DFT results

## orthorhombic N4Pu2Th (space group No. 63)
r2SCAN meta-GGA results
density of states at the Fermi level: 0.13 per eV per atom

## trigonal Cl6ScTlV (space group No. 163)
r²SCAN+U+rVV10 results
6s-projected electron count per Tl site in the occupied bands: 2.0
centre of gravity of the occupied Tl 6s states with respect to the top of the valence band: -4.19 eV
6p-projected electron count per Tl site in the occupied bands: 0.7
3d-projected electron count per Sc site in the occupied bands: 1.5
3d-projected electron count per V site in the occupied bands: 3.6
centre of gravity of the occupied V 3d states with respect to the top of the valence band: -0.86 eV

## tetragonal GaMg4Sn (space group No. 123)
r2SCAN meta-GGA results
elastic modulus c11: 81.5 GPa
elastic modulus c12: 22.6 GPa
elastic modulus c13: 30.3 GPa
elastic modulus c33: 77.8 GPa
elastic modulus c44: 31.5 GPa
elastic modulus c66: 24.9 GPa

## tetragonal Cu6P2Sr (space group No. 123)
r2SCAN meta-GGA results
average Bader volume of Sr: 18.5 Å^3
average Bader volume of Cu: 12.4 Å^3
average Bader volume of P: 21.7 Å^3

## tetragonal BiNiO6Ta (space group No. 102)
r²SCAN+U results
m_n* parallel to the (001) plane: 1.1 m_e
electron effective mass along c: 2.5 m_e

## orthorhombic Ga3La2Pd5 (space group No. 72)
r2SCAN meta-GGA results
Drude plasma frequency: 3.06 eV
rms band velocity at the Fermi level: 3.65 ×10⁵ m/s
λ × ρ_0: 21.2 ×10⁻¹⁶ Ω m²
ħω_p,min: 2.46 eV
largest principal value of ω_p: 3.44 eV
figure of merit ρλ along the optimal transport axis: 18.2 ×10⁻¹⁶ Ω m²

## triclinic Cs2GeLi2S4 (space group No. 2)
r²SCAN+rVV10 results
electron effective mass at 20° from [101]: 0.47 m_e
electron effective mass at 7° from [10−1]: 0.54 m_e
m_e* at 6° from b: 1.7 m_e

## tetragonal Mg2PdSc2 (space group No. 139)
r2SCAN meta-GGA results
perceptual lightness L*: 80
a* value: 4
CIELAB b* (+ yellow, − blue): 10
CIE 1976 a,b chroma: 11